At the r2SCAN+rVV10 level, a (111) superlattice composed of the perovskites BaTiO₃ and BaZrO₃ (alternating 2 and 2 cation planes, zero stress) (remark: not checked against measurements) shows a total energy minus the combined energy of 0.5 BaTiO₃ and 0.5 BaZrO₃, each in the perovskite structure of 33.6 meV per formula unit.